First-principles data

2H-CuAlO2 (space group P63/mmc), temperature: 300, grain: 20 | DFT-r2SCAN | directionally averaged lattice thermal conductivity κ_l at 300 K for a monoisotopic composition (Peierls–Boltzmann equation, r2SCAN) 64.85 W/m·K | mean relative spectral width of the phonon modes at 300 K from Boltzmann transport theory at the r²SCAN level 1.4 % | fractional contribution of intermode tunnelling to κ_ph at T = 300 K from the phonon Boltzmann equation in r2SCAN 0.0 % | four-phonon contribution to the total scattering rate of heat-carrying phonons at 300 K (BTE, r2SCAN) 7 %
BaAg2Hg2O4 (space group P4/nbm) | DFT-r2SCAN | directionally averaged lattice thermal conductivity κ_l at 300 K for a monoisotopic composition (Peierls–Boltzmann equation, r2SCAN) 1.41 W/m·K | four-phonon contribution to the total scattering rate of heat-carrying phonons at 300 K (BTE, r2SCAN) 16 %
Ce₂ON₂ (space group P3̄m1) | DFT-r2SCAN | directionally averaged lattice thermal conductivity κ_l at 300 K for a monoisotopic composition (Peierls–Boltzmann equation, r2SCAN) 4.64 W/m·K | four-phonon contribution to the total scattering rate of heat-carrying phonons at 300 K (BTE, r2SCAN) 17 %
delafossite CuGaO2 (space group R-3m), temperature: 300, grain: 20 | DFT-r2SCAN | directionally averaged lattice thermal conductivity κ_l at 300 K for a monoisotopic composition (Peierls–Boltzmann equation, r2SCAN) 31.58 W/m·K | mean relative spectral width of the phonon modes at 300 K from Boltzmann transport theory at the r²SCAN level 1.7 % | fractional contribution of intermode tunnelling to κ_ph at T = 300 K from the phonon Boltzmann equation in r2SCAN 0.0 % | four-phonon contribution to the total scattering rate of heat-carrying phonons at 300 K (BTE, r2SCAN) 12 %
RbY₂CuS₄ (space group Cmcm) | DFT-r2SCAN | directionally averaged lattice thermal conductivity κ_l at 300 K for a monoisotopic composition (Peierls–Boltzmann equation, r2SCAN) 3.21 W/m·K | four-phonon contribution to the total scattering rate of heat-carrying phonons at 300 K (BTE, r2SCAN) 10 %
arsenopyrite-type FeAsTe | DFT-r2SCAN | directionally averaged lattice thermal conductivity κ_l at 300 K for a monoisotopic composition (Peierls–Boltzmann equation, r2SCAN) 18.39 W/m·K | four-phonon contribution to the total scattering rate of heat-carrying phonons at 300 K (BTE, r2SCAN) 2 %
NdCdOBr₃ (space group P3̄m1), temperature: 300 | r²SCAN+rVV10 | directionally averaged lattice thermal conductivity κ_l at 300 K for a monoisotopic composition (Peierls–Boltzmann equation, r2SCAN) 3.60 W/m·K | four-phonon contribution to the total scattering rate of heat-carrying phonons at 300 K (BTE, r2SCAN) 12 % | Λ_50 at 300 K (phonon BTE, r2SCAN) 33.7 nm
BePdS₂ (space group P4̄m2) | DFT-r2SCAN | directionally averaged lattice thermal conductivity κ_l at 300 K for a monoisotopic composition (Peierls–Boltzmann equation, r2SCAN) 33.53 W/m·K | four-phonon contribution to the total scattering rate of heat-carrying phonons at 300 K (BTE, r2SCAN) 7 %
TcP3 (space group Pnma) | DFT-r2SCAN | directionally averaged lattice thermal conductivity κ_l at 300 K for a monoisotopic composition (Peierls–Boltzmann equation, r2SCAN) 27.91 W/m·K | four-phonon contribution to the total scattering rate of heat-carrying phonons at 300 K (BTE, r2SCAN) 2 %
Th₃P₂N₂ (space group R3̄m) | DFT-r2SCAN | directionally averaged lattice thermal conductivity κ_l at 300 K for a monoisotopic composition (Peierls–Boltzmann equation, r2SCAN) 12.26 W/m·K | four-phonon contribution to the total scattering rate of heat-carrying phonons at 300 K (BTE, r2SCAN) 5 %
Ra2IBrF2 (space group P21/m) | DFT-r2SCAN | directionally averaged lattice thermal conductivity κ_l at 300 K for a monoisotopic composition (Peierls–Boltzmann equation, r2SCAN) 1.01 W/m·K | four-phonon contribution to the total scattering rate of heat-carrying phonons at 300 K (BTE, r2SCAN) 14 %
K₃AuGe₄ (space group Pmmn) | DFT-r2SCAN | directionally averaged lattice thermal conductivity κ_l at 300 K for a monoisotopic composition (Peierls–Boltzmann equation, r2SCAN) 0.69 W/m·K | four-phonon contribution to the total scattering rate of heat-carrying phonons at 300 K (BTE, r2SCAN) 17 %
Hg₂GeS₄ (space group I4̄2m) | DFT-r2SCAN | directionally averaged lattice thermal conductivity κ_l at 300 K for a monoisotopic composition (Peierls–Boltzmann equation, r2SCAN) 0.58 W/m·K | four-phonon contribution to the total scattering rate of heat-carrying phonons at 300 K (BTE, r2SCAN) 36 %
BaZn₇S₈ (space group P4̄m2), temperature: 300 | DFT-r2SCAN | directionally averaged lattice thermal conductivity κ_l at 300 K for a monoisotopic composition (Peierls–Boltzmann equation, r2SCAN) 5.38 W/m·K | four-phonon contribution to the total scattering rate of heat-carrying phonons at 300 K (BTE, r2SCAN) 13 % | Λ_50 at 300 K (phonon BTE, r2SCAN) 39.9 nm
RuPS (space group P2₁/c) | DFT-r2SCAN | directionally averaged lattice thermal conductivity κ_l at 300 K for a monoisotopic composition (Peierls–Boltzmann equation, r2SCAN) 42.28 W/m·K | four-phonon contribution to the total scattering rate of heat-carrying phonons at 300 K (BTE, r2SCAN) 1 %
LiRhF₄ (space group I4₁md) | DFT-r2SCAN | directionally averaged lattice thermal conductivity κ_l at 300 K for a monoisotopic composition (Peierls–Boltzmann equation, r2SCAN) 5.25 W/m·K | four-phonon contribution to the total scattering rate of heat-carrying phonons at 300 K (BTE, r2SCAN) 13 %